Simulation summary

* Au1 O2 Pb1 [No. 194], -0.8% uniaxial deformation along [0001]: PBE mean atomic volume 19.0 A^3/atom
* As2 Ga1 In2 P1 [No. 8], biaxial ε∥ = +1%, (001) plane: PBEsol mean atomic volume 25.6 A^3/atom
* SnOS [P213]: r²SCAN mean atomic volume 15.7 A^3/atom
* B1 In5 N6 [No. 8]: SevenNet-l3i5 (machine-learned potential) mean atomic volume 13.9 A^3/atom
* Bi1 Se4 V1 [No. 187], biaxial ε∥ = +1%, (0001) plane: PBE+D3(BJ) mean atomic volume 23.2 A^3/atom
* TiBiAl2O6 [R32]: MACE-MPA-0 (machine-learned potential) mean atomic volume 10.4 A^3/atom
* Bi2 Co1 Mn1 O6 [No. 15]: PBE+U mean atomic volume 12.3 A^3/atom
* Cd1 Ge1 Mg1 O6 Sn1 [No. 146], +2% uniaxial deformation along [1-100]: PET-MAD-S 1.6 (machine-learned potential) mean atomic volume 11.0 A^3/atom